DFT results

Crystal; Case; Method; Remark; Initial-state oxygen 1s core-electron binding energy minus its mean value in the film without defects [eV]; Initial-state contribution to the O 1s binding energy shift, referenced to the same atom with no defect present [eV]
amorphous InGaZnO4 of low density (5.53 g/cm³); "O atom (bonded to 2 Ga and 1 Zn; 2.80 Å from the defect) at an O vacancy holding one H (charge -1; as H on metal; the missing O was bonded to 3 In and 1 Ga; nearest metals Ga at 2.0 Å, In at 2.2 Å, In at 2.3 Å, In at 2.7 Å and In at 3.0 Å)"; r2SCAN; "not checked against measurements; a learned potential made the glass; metals trap two of the electrons, and in HSE06 such forms are almost never as stable as charge +1; without the cell's charged background, about 0.2 eV higher per unit of positive charge; with the core hole its sign may differ"; 0.28; 0.12